N on O's site next to Ta on Hf's site in monoclinic HfO2 in P21/c (on the O site with 4 Hf neighbours at a mean 2.20 Å, net spin 1 μB at charge +1 and 0 μB at charge 0, in a metastable form at charge +1) was studied in r²SCAN (remark: one charge is never the lowest (negative U)), where its mass-weighted lattice relaxation ΔQ between the +1 and 0 charge states equals 2.98 amu^½ Å and its peak atomic displacement for the +1/0 charge-state pair equals 0.14 angstrom.